Computed values

formula	case	functional	remark	result
Pca2_1 ZrO2 (001) slab in vacuum (6 cation layers)	polar c axis, 27 Å² surface cell with 2 H2O adsorbed per face and 1 H⁺ moved from the P+ face to the P− face	HSE06 on r2SCAN+rVV10 geometries	not checked against measurements; rough, as the bare film leaves this phase	energy change per cell on H2O uptake, relative to the bare film (negative if favourable) -5.201 eV
Pca2_1 Hf0.5Zr0.5O2 (001) slab in vacuum (12 cation layers)	polar c axis, layer-by-layer Hf/Zr ordering, coverage of 2 H2O on each face with 1 H⁺ relocated from the positive to the negative face, both per 26 Å²	LDA on r2SCAN+rVV10 geometries	not checked against measurements; rough, as the bare film leaves this phase	energy change per cell on H2O uptake, relative to the bare film (negative if favourable) -8.852 eV
Pca2_1 HfO2 (001) slab in vacuum (12 cation layers)	[001] polar axis, 1×2 in-plane supercell, 1 extra O²⁻ on the positive surface and 1 missing from the negative surface per 52 Å²	LDA on r2SCAN+rVV10 geometries	not checked against measurements; rough, as the bare film leaves this phase	per-pair energy of adding charges to the surfaces of the bare film (negative means energetically favourable) 1.195 eV